crystal  symmetry  case  functional  remark  conduction-band effective mass [m₀]  lab value
trigonal MgAl2SiO6  P-3m1  -1.5% (0001) biaxial strain  PBE+D3(BJ)  -  0.48  -
tetragonal SrSnTi2O6  P4/mmm  -  vdW-DF-C09  -  0.59  -
galena (lead(II) sulfide)  Fm-3m  uniaxial strain ε = +2.4% along [001]  DFT-PBE  -  0.13  unstrained PbS (Fm-3m): electron mass 0.1 m_e
orthorhombic CsAlSeTe  Fmmm  uniaxial strain ε = +3% along [010]  DFT-PBE  -  0.46  -
orthorhombic KCu2VSe4  Ama2  -  DFT-PBEsol  doubtful  2.78  -
monoclinic ordered Cd0.5Hg0.5S  Cm  -  AM05  -  0.06  -
tetragonal Cd2HgTe3  I-4m2  (001) in-plane biaxial strain of -2.4%, no out-of-plane cell relaxation  DFT-PBEsol  doubtful: the gap is so narrow that the bands may be inverted  0.02  -
orthorhombic sodium hydroxide  -  -  r²SCAN+D3(BJ)  -  0.52  -
trigonal bismuth scandate  P3m1  -  DFT-PBEsol  -  0.33  -
B1 calcium telluride  -  at a pressure of 0.5 GPa  r²SCAN+D4  -  0.35  -
tetragonal titanium orthosilicate  P-42_1m  -  DFT-PBE  -  2.17  -
tetragonal perovskite SZO  -  -  DFT-r2SCAN  -  0.69  -
trigonal InAl2P3  P3m1  -  DFT-PBE  -  0.35  -
Hf3SnO8  P-43m  -  DFT-PBEsol  doubtful  0.72  -
alpha-germanium monotelluride  -  -0.75% (0001) biaxial strain  DFT-PBEsol  -  0.10  -
orthorhombic Cu3TaAs2I2  Cmm2  (010) in-plane biaxial strain of +1.5%, no out-of-plane cell relaxation  DFT-PBEsol  -  1.31  -
rhombohedral GaScO3  R-3c  -  DFT-PBE  -  0.40  -
In5Al2PAs6  Imm2  -0.5% biaxial strain in the (001) plane  DFT-PBE  -  0.03  -
rhombohedral Li2TaNbO6  R-3  -  PW91  -  0.61  -
monoclinic ordered Ge0.5Si0.5O2  P2_1  +1.6% (001) biaxial strain  DFT-PBEsol  -  0.57  -
AlGa3P4  P-43m  -  DFT-r2SCAN  -  0.32  -
rhombohedral CaMgPt3O8  R3m  -  DFT (LDA)  -  0.98  -
ScNbO4  P-4m2  -  WC  doubtful  0.59  -
monoclinic YScAl4N6  Cm  +0.75% (001) biaxial strain  DFT-PBE  -  0.41  -